| formula | symmetry | system | functional | volume [A^3/atom] |
|---|---|---|---|---|
| orthorhombic manganese iron boride MnFeB<sub>2</sub> | Amm2, orthorhombic | - | DFT (LDA) | 7.7 |
| cubic magnesium yttrium nitride MgY<sub>3</sub>N | Pm-3m, cubic | under biaxial strain of +1.5% in the (001) plane | DFT-HSE06 | 23.6 |